ωB97M-V/SMD//B3LYP-D4 with no outer waters gives the [VO2F(OH)]⁻ + H2O + H⁺ + e⁻ ⇌ [VOF(OH)2(H2O)]⁻ couple in water (remark: this method missed its lab check; the method's mean absolute error on like measurements is 0.49 V) a standard redox potential (vs. SHE) of 0.45 V. r2SCAN gives an O atom (bonded to 2 Ga and 1 Zn; 3.29 Å from the defect) at an O vacancy with one H 2.4 Å away (charge -1; as H on metal; the missing O was bonded to 1 Ga and 2 Zn; the metals nearest to the vacant site are Ga at 1.4 Å, Zn at 1.6 Å, Zn at 1.7 Å, Ga at 3.3 Å and Ga at 3.4 Å) in amorphous Ga-Zn oxide (Ga:Zn = 1:1) (remark: not checked against measurements; a learned potential made the glass; metals trap two of the electrons; without the cell's charged background, about 0.2 eV higher per unit of positive charge; with the core hole its sign may differ) an initial-state oxygen 1s core-electron binding energy minus its mean value in the film without defects of 0.15 eV and a defect-induced initial-state shift in the O 1s binding energy of the same atom of 0.04 eV. LAK on r²SCAN geometries gives orthorhombic MgZnO2 (Pmc2₁) doped with Cl at 1.56% of the O sites, i.e. 6.6×10²⁰ Cl per cm³ (ordered alloy, periodic array of neutral dopants, site beside 2 Mg and 2 Zn, at the undoped r2SCAN lattice, site symmetry m, no spin-orbit coupling) (remark: the same calculation in HSE06 missed its lab check; another form is close in energy, and other methods may prefer it) a Fermi level position with respect to the valence band edge (EF − Ev) of 3.618 eV, an increase in the optical absorption threshold energy of 0.769 eV, an optical effective mass of the conduction electrons of 0.445 m_e and a ħω_p of 1.43 eV. r2SCAN gives oxygen interstitial close to the amorphous HfO2/amorphous Al2O3 interface (d = 5.5 Å from interface 1 into a-Al2O3, first shell: 1 Al / 1 O (charge +1), 3 Al (charge -2)) (remark: one site in one model; a metastable level in HSE06; the glass itself may hold the carrier; the same calculation in HSE06 missed its lab check) a trap energy ET − EV for the 0/-1 transition, with respect to the a-HfO2 valence band of 0.78 eV. r²SCAN on HSE06 geometries gives Mg on B's site next to Mg on B's site in BN (space group F-43m) (charge 0, spin 1, about C2v symmetry, nucleus: N with 3 B at 1.51 to 1.53 Å and 1 Mg at 1.84 Å, 2.75 Å from the atom with the most spin, mean of 2 alike) (remark: probably depends on the cell's size; in a test radical the isotropic part was over 25% off the all-electron value) an isotropic ¹⁴N hfcc of 4.12 MHz and a dipolar hyperfine coupling T of ¹⁴N (A∥ = A_iso + 2T) of 3.76 MHz. ωB97M-V/C-PCM//B3LYP-D4 predicts that the aqueous oxidation of the Si-Si bond of SiF3-SiH3 (a cluster model of silicon) by H2SO5 (3 further explicit waters, etchant at 1 mol/L, its parts already together, multistep oxidation) (remark: this method missed its lab check) has a G(reactant complex) − G(separated reactants) at 25 °C of 27.6 kJ mol⁻¹, a relative Gibbs energy of the intermediate adduct (25 °C, separated reactants taken as zero) of 82.5 kJ mol⁻¹, a G(TS2) − G(separated reactants) for Si–O bond making, Si–Si and O–O bond breaking and H transfer at 25 °C of 88.7 kJ mol⁻¹ and a product-complex free energy at 25 °C, referenced to the free reactants of -512.6 kJ mol⁻¹. RPBE gives SiC (silicon carbide) (space group F-43m, no. 216) (uniaxial deformation normal to the (100) planes, Poisson effect suppressed) (remark: past the first instability in r2SCAN) a true stress at 33% elongation of 83.3 GPa, a true stress at 36% elongation of 83.2 GPa and a true stress at 39% elongation of 81.0 GPa. r²SCAN ΔSCF on r²SCAN+rVV10 geometries gives an F atom (bonded to C; one of 3 alike) of intact adsorbed hexafluorobutadiene on Mo(110) surface with a 1/2 ML (2×1) oxygen overlayer in threefold sites (areal coverage of 0.89 per square nanometer) (remark: not checked against measurements; a bond of the surface opens) a ΔEB(F 1s) + Φ(adsorbate-free surface), relative to the average over 3 F bonded to C in gaseous C4F6 of -3.00 eV, an initial-state part of the F 1s shift (relative to F bonded to C in gaseous C4F6, a mean over 3 such atoms, after adding the adsorbate-free surface's work function) of -0.27 eV and a final-state (screening) part of the F 1s shift (relative to F bonded to C in gaseous C4F6, a mean over 3 such atoms, after adding the adsorbate-free surface's work function) of -2.73 eV. rev-vdW-DF2 gives Co(CO)3(NO) adsorbed on Co/Si-terminated CoSi(100) precovered with 12.8 H per nm² (1.17 nm² cell) (remark: this method missed its lab check on clean surfaces; the layer rearranges into a higher form than its reference, and a lower one may exist; an adsorbed state may be short-lived; it may split as it lands; a pose with a barely broken bond is lower) a ΔE_ads relative to the clean surface (positive = weaker adsorption) of 1.23 eV. r2SCAN gives an O atom (bonded to 3 In and 1 Ga; 3.58 Å from the defect) at interstitial H (charge +1; as a hydroxyl; nearest metals In at 2.6 Å, Zn at 2.7 Å, In at 2.8 Å, In at 2.8 Å and Ga at 2.9 Å) in amorphous In-Ga-Zn-O (In:Ga:Zn = 5:1:6) (remark: such values missed their lab check; a learned potential made the glass) a C_Q(¹⁷O) of 3.48 MHz and an EFG tensor asymmetry of 0.59. LAK ΔSCF on r²SCAN geometries gives a Ga atom (neighbours O at 1.80, 1.81, 1.85 and 1.91 Å; nearest metal Ga at 2.85 Å; 2.44 Å from the defect) at interstitial H (charge +1; as a hydroxyl; nearest metals Ga at 2.4 Å, Ga at 2.5 Å, Ga at 2.5 Å, Zn at 2.6 Å and In at 3.1 Å) in amorphous In-Ga-Zn-O (In:Ga:Zn = 1:3:2) (remark: not checked against measurements; a learned potential made the glass; without the cell's charged background, about 0.2 eV higher per unit of positive charge) a Ga 2p XPS binding energy shift vs. the mean over Ga atoms in the defect-free film of 0.34 eV. r2SCAN gives a Ga atom (bonded to 4 O at 1.81 to 1.91 Å) in amorphous In-Ga-Zn-O (In:Ga:Zn = 2:3:1) (pristine structure from quench run 3) (remark: such values missed their lab check; a learned potential made the glass) a ⁷¹Ga quadrupolar coupling constant C_Q of 9.0 MHz and an EFG tensor asymmetry of 0.40. rev-vdW-DF2 predicts that the band of the symmetric Hf-O stretch of OH bonded to Hf (mixed with the motion of the slab's own bonds; one mode per cell) at the reacting site before the step O-H* + O-Hf(OH)3* → (O)2Hf(OH)2* + H2O (earlier: HfCl4 binds at O-H and loses Cl as HCl, then H2O replaces the grafted group's Cl with OH, releasing HCl (three times)) on a-SiO2 surface at a coverage of 4.1 OH/nm² (1.5 nm² per periodic cell) (remark: not checked against measurements; one small patch, and a learned potential made the glass; less sure, as it couples to atoms that were held) has an infrared band strength per cell for out-of-plane polarisation of 21 km/mol. PBE0-D3(BJ)//ωB97X-D3(BJ) gives the gas-phase ion-pair formation e⁻ + SbCl3(PMe3) → SbCl2(PMe3)⁺ + Cl⁻ + e⁻ (remark: not checked against measurements) a thermodynamic energy threshold E_thr at 0 K of 5.66 eV. HSE06 on r²SCAN+rVV10 geometries gives 6-layer MoS2 (stacking AbA, CaC, AbA, BcB, CaC, AbA) (stacking notation starts at the bottom, capitals mark anions) (remark: not checked against measurements) a calculated energy band gap of 1.41 eV. r²SCAN+rVV10//rev-vdW-DF2 predicts that the reaction HCO* → CH* + O* on Hf/N-terminated HfN(100) (remark: not checked against measurements) has a reaction energy for separately adsorbed reactants and products of -0.22 eV. HSE06 predicts that the W_Hf-Vac_Zr complex in ordered Hf0.5Zr0.5O2 (space group Pc, no. 7) (polar orthorhombic phase, Hf and Zr in alternate (001) planes, charge -3, spin 1/2, about C1 symmetry, nucleus: O with 1 W at 1.94 Å, 1 Zr at 2.21 Å and 1 Hf at 2.24 Å, 1.94 Å from the atom with the most spin) has an oxygen-17 hyperfine interaction tensor eigenvalue closest to zero of 8.94 MHz, a principal component of A(¹⁷O) with the second-largest magnitude of 9.48 MHz, a principal component of A(¹⁷O) with the largest absolute value of -17.9 MHz and a core-polarization contribution to the ¹⁷O isotropic hyperfine coupling constant of 5.10 MHz. G0W0@ωB97X-D3(BJ)//ωB97X-D3(BJ) predicts that gaseous SnCl2(OEt) (name: dichloro(ethoxo)tin) (remark: not checked against measurements) has an EB of occupied level 7 (numbered from the HOMO, degenerate levels grouped) of 12.0 eV, an EB of occupied level 8 (numbered from the HOMO, degenerate levels grouped) of 12.2 eV, an EB of occupied level 9 (numbered from the HOMO, degenerate levels grouped) of 12.3 eV, an EB of occupied level 10 (numbered from the HOMO, degenerate levels grouped) of 12.5 eV, an EB of occupied level 11 (numbered from the HOMO, degenerate levels grouped) of 13.0 eV and an EB of occupied level 12 (numbered from the HOMO, degenerate levels grouped) of 13.4 eV. HSE06 gives Ga_Zr in m-zirconia (charge +1, spin 1, about C1 symmetry, nucleus: O with 3 Zr at 2.08 to 2.18 Å and 1 O at 2.32 Å, 5.13 Å from the atom with the most spin) (remark: a lower, rearranged state exists) a PAW-sphere p spin population of the atom of 0.208 electrons. r2SCAN gives interstitial Ar in cubic Sc2O3 (space group Ia-3) a Bader charge of the Ar atom in charge state 0 of -0.05 e and a Bader charge of the Ar atom in charge state -1 of -0.05 e. r2SCAN gives a Si dangling bond (backed by two Si and one Ge) with added H near the interface of nitrided SiO2 on Si0.75Ge0.25(110) strained to Si (in the Si0.75Ge0.25, 0.7 Å away from interface 1) (remark: one site in one model; a lower structure may be missing; the same calculation in HSE06 missed its lab check) a H passivation (binding) energy vs. interstitial H at 9.5 Å depth in Si0.75Ge0.25, EF − E_VBM = 0 in Si0.75Ge0.25, positive if bound of 2.32 eV, an energy to release H into an interstitial site 9.5 Å into Si0.75Ge0.25, Fermi level mid-gap in Si0.75Ge0.25 of 2.59 eV and a binding energy (bound if positive) versus interstitial H at a depth of 9.5 Å in Si0.75Ge0.25, Fermi energy at the CBM of Si0.75Ge0.25 of 2.26 eV. RPBE on r²SCAN geometries predicts that Rh_Ni in Ni3Si (trinickel silicide) (space group Pm-3m, no. 221) (remark: not checked against measurements) has a dissolution energy of Rh with elemental bulk Rh and Ni as reference states of 0.15 eV. scalar-relativistic r²SCAN gives an isolated system of one neutral rhenium atom and one neutral thallium atom (Φ = V/VC, with VC the bare-nucleus Coulomb repulsion, lowest electronic state found) (remark: not checked against measurements; lacks spin-orbit coupling, which matters here) a screening function at r = 1.2 Å of 0.00197, a screening function at r = 1.3 Å of 0.00141, a screening function at r = 1.4 Å of 0.00101, a screening function at r = 1.5 Å of 0.000719, a screening function at r = 1.6 Å of 0.000509 and a screening function at r = 1.8 Å of 0.000235. HSE06 on r²SCAN geometries predicts that an O atom (bonded to 2 In and 2 Zn; to 1 In and 2 Zn without the defect; 2.88 Å from the defect) at interstitial H (charge -1; as H on metal; nearest metals Zn at 1.6 Å, Zn at 2.4 Å, In at 2.7 Å, In at 3.3 Å and In at 3.4 Å) in amorphous indium-zinc oxide (2:1 In:Zn) (remark: such values missed their lab check; a learned potential made the glass; usually not the lowest form at this charge) has a C_Q(¹⁷O) of 0.95 MHz.